Simulation summary

cubic La₃YO₆(111) slab (space group Ia3̄); DFT (r2SCAN); ionization energy: 4.92 eV